* hexagonal Ni2TaAl in P6_3/mmc: r2SCAN net spin moment (with spin-orbit coupling) 0.20 μB per formula unit